1. Hf(OEt)4 adsorbed on α-cristobalite SiO2(101) with 4.9 single silanols per nm², coverage 0.61 per nm², intact: r2SCAN+rVV10 (remark: this method missed its lab check; counts from the monomer, though the vapour can be largely dimers; at best metastable, as a reacted form is lower in r2SCAN+rVV10) electronic adsorption energy ΔE_ads, exothermic negative -1.55 eV